Computed values

Q: What does DD-RSH-CAM give for a Mn-on-B substitution in BN [F-43m, no. 216] (remark: this method missed its lab check on levels)?
A: The emission linewidth at room temperature for electron capture by the 0 charge state is 0.67 eV.